Simulation summary

the Si vacancy on the Pd/Si-terminated (10-10) surface of Fe2P-type Pd2Si (bulk-truncated surface, most stable termination) was studied in DFT-r2SCAN (remark: not checked against measurements; the crystal distorts easily, so it may depend on the cell), where its effective formation energy (against the bulk, stoichiometric crystal at 300 °C) equals 0.58 eV.

Within RPBE, interstitial Al in Al4Ca [I4/mmm] (remark: not checked against measurements) is found to have an effective formation energy (stoichiometric crystal at 300 °C) of 1.72 eV.

the Al vacancy on Al/Ni-terminated D513 Ni2Al3(01-11) (bulk-truncated surface, most stable termination) was studied in RPBE (remark: not checked against measurements; its lowest form is Ni vacancy plus Ni on Al's site; a lower form of the defect may exist; this ideal face wouldn't be stable in equilibrium), where its effective formation energy (against the bulk, stoichiometric crystal at 300 °C) equals 1.36 eV.

Within RPBE, the Si adatom on the Si-terminated (001) surface of ThSi2-type LaSi2 (bulk-truncated surface, most stable termination) (remark: not checked against measurements; this ideal face wouldn't be stable in equilibrium) is found to have an effective formation energy (against the bulk, stoichiometric crystal at 300 °C) of -0.38 eV.

the Cu adatom on Al-terminated D513 Cu2Al3(0001) (lowest-energy surface reconstruction found within the (1×1) cell) was studied in DFT-r2SCAN (remark: not checked against measurements; this form of the face wouldn't be stable in equilibrium), where its effective formation energy (against the bulk, stoichiometric crystal at 300 °C) equals -0.13 eV.

Within DFT-PBEsol, the Si adatom on Mo/Si-terminated A15 Mo3Si(211) (bulk-truncated surface, most stable termination) (remark: not checked against measurements; this ideal face wouldn't be stable in equilibrium) is found to have an effective formation energy (against the bulk, stoichiometric crystal at 300 °C) of -0.41 eV.

Within DFT-r2SCAN, the Al atom adsorbed on Al–Li-terminated L12-Al3Li(111) (lowest-energy surface reconstruction found within the (1×1) cell) (remark: not checked against measurements; its lowest form is Al on Li's site plus Li adatom; this form of the face wouldn't be stable in equilibrium) is found to have an effective formation energy (against the bulk, stoichiometric crystal at 300 °C) of 0.39 eV.

A vacant vanadium site (Va_V) in VSi2 [P6_222] was studied in DFT-r2SCAN (remark: this method missed its lab check on diffusion in compounds; uses lower magnetic states in which it wasn't relaxed), where its effective formation energy (stoichiometric crystal at 300 °C) equals 2.09 eV.